DFT results

DFT-r2SCAN gives Ti9Sn2Si2C6 (R-3m, No. 166) a formation energy from the elements of -0.81 eV/atom.